Simulation summary

a rearranged form of bare monoclinic HfO2(001), after adsorbing 11.4 HCl per nm², 1.05 nm² cell by r2SCAN+rVV10 (remark: a rebuilt layer, which a real surface needn't reach) => broken backbonds per supercell 10
initially bare amorphous InGaZnO4 surface after substitution of 2 Cl for each of 1.7 O atoms per nm², 1.16 nm^2 surface supercell by r2SCAN+rVV10 (remark: one patch of a glass that a learned potential made) => broken backbonds per supercell 0.0
HCl-treated Al2O3(0001) (alpha phase, bare before treatment, 7.3 molecules adsorbed per nm²), 1.37 nm^2 surface supercell by r2SCAN+rVV10 (remark: a rebuilt layer, which a real surface needn't reach) => broken backbonds per supercell 3
Cl/Cu(111) with 18.2 Cl atoms nm⁻² adsorbed on the originally clean surface, 0.66 nm^2 surface supercell by r2SCAN+rVV10 (remark: a rebuilt layer, which a real surface needn't reach; r2SCAN+rVV10's magnetism here may be an artefact) => broken backbonds per supercell 38
hydroxylated rutile SnO2(110), with 4.7 terminal OH and 4.7 bridging OH per nm², after adsorbing 1.6 HCl per nm², 1.29 nm^2 surface supercell by r2SCAN+rVV10 (remark: sensitive to the slab's thickness) => broken backbonds per supercell 0.0
a rearranged form of bare β-Si3N4(0001), after replacing 2.0 N per nm² by 3 F each, 1.50 nm² cell by r2SCAN+rVV10 (remark: a rebuilt layer, which a real surface needn't reach) => broken backbonds per supercell 3
initially bare Ge(100), with buckled dimers (p(2×2)), after adsorbing 6.3 HF per nm², 1.28 nm² cell by r2SCAN+rVV10 (remark: a rebuilt layer, which a real surface needn't reach) => broken backbonds per supercell 1
fluorinated bixbyite In2O3(111), with 3.4 bridging F per nm², after adsorbing 3.4 HF per nm², 1.78 nm² cell by r2SCAN+rVV10 (remark: a rebuilt layer, which a real surface needn't reach) => broken backbonds per supercell 6
AlN(0001) with 4.0 × 10¹⁴ HF/cm² adsorbed on an initial termination of 75% Al–NH2 and 25% Al–NH3, 1.00 nm^2 surface supercell by r2SCAN+rVV10 (remark: the polar slab has an unscreened field) => broken backbonds per supercell 0.0
O/Al(100) with 18.9 O atoms nm⁻² adsorbed on the originally clean surface, 1.27 nm^2 surface supercell by r2SCAN+rVV10 (remark: a rebuilt layer, which a real surface needn't reach) => broken backbonds per supercell 65
Si0.5Ge0.5(100), with OH on each dimer's Si and H on its Ge, on alternate sides of the row, after replacing 2.4 OH per nm² by F, 1.23 nm^2 surface supercell by r2SCAN+rVV10 (remark: one random arrangement of the alloy) => broken backbonds per supercell 0.0
initially bare Si(100), with buckled dimers (p(2×2)), after adsorbing 3.4 HCl per nm², 1.18 nm² cell by r2SCAN+rVV10 => broken backbonds per supercell 0.0
GaN(0001) with 75% of the surface Ga atoms terminated by OH and 25% by H2O, after replacement of 1.0 OH/nm² with Cl, 1.05 nm^2 surface supercell by r2SCAN+rVV10 (remark: the polar slab has an unscreened field; the starting surface has a lower form) => broken backbonds per supercell 0.0
Br/Mo(110) with 3.6 Br atoms nm⁻² adsorbed on the originally clean surface, 0.84 nm^2 surface supercell by r2SCAN+rVV10 => broken backbonds per supercell 0.0
rearranged, otherwise clean β-Ga2O3(010) slab with HF adsorbed at an areal density of 15.3 nm⁻², 1.37 nm^2 surface supercell by r2SCAN+rVV10 (remark: a rebuilt layer, which a real surface needn't reach) => broken backbonds per supercell 19
F adsorbed on clean RuAl(110), coverage 12.0 nm⁻², 1.00 nm^2 surface supercell by r2SCAN+rVV10 (remark: a rebuilt layer, which a real surface needn't reach; r2SCAN+rVV10's magnetism here may be an artefact) => broken backbonds per supercell 25
α-cristobalite SiO2(101) with 4.9 F per nm², after adsorbing 1.2 HF per nm², 1.63 nm² cell by r2SCAN+rVV10 (remark: a rebuilt layer, which a real surface needn't reach) => broken backbonds per supercell 2
cubic TaN(100) + 5.2 F/nm² (adsorbed on the bare surface), 0.77 nm^2 surface supercell by r2SCAN+rVV10 (remark: r2SCAN+rVV10's magnetism here may be an artefact; the starting surface has a lower form) => broken backbonds per supercell 0.0
H/Pd(111) with 7.6 H atoms nm⁻² adsorbed on the originally clean surface, 0.79 nm^2 surface supercell by r2SCAN+rVV10 (remark: its electronic state is in doubt; r2SCAN+rVV10's magnetism here may be an artefact) => broken backbonds per supercell 0.0
pristine monoclinic ZrO2(-111) slab after adding 5.3 HBr per nm² as adsorbate, 1.33 nm^2 surface supercell by r2SCAN+rVV10 (remark: a rebuilt layer, which a real surface needn't reach) => broken backbonds per supercell 4
initially bare GaAs(110), after adsorbing 0.7 HF per nm², 1.35 nm² cell by r2SCAN+rVV10 => broken backbonds per supercell 0.0
initially bare wurtzite ZnO(10-10) with 0.7 O/nm² each replaced by 2 Br, 1.34 nm^2 surface supercell by r2SCAN+rVV10 => broken backbonds per supercell 0.0
hydroxylated MgO(111), with 13.1 bridging OH per nm², after replacing 1.1 OH per nm² by Cl, 0.92 nm² cell by r2SCAN+rVV10 => broken backbonds per supercell 0.0
Cl/Ag(111) with 1.2 Cl atoms nm⁻² adsorbed on the originally clean surface, 0.86 nm^2 surface supercell by r2SCAN+rVV10 => broken backbonds per supercell 0.0